[r²SCAN] PdPtGe (Pnma), (001) surface: work function = 4.8 eV
[r²SCAN] OsIr (Pmma), (100) face: work function = 5.5 eV
[r²SCAN] Er3Pt2 (P-3m1), (01-12) surface: work function = 3.3 eV
[GGA-PBE] γ′-Ni3Al, (111) face, spin-unpolarized: work function = 4.8 eV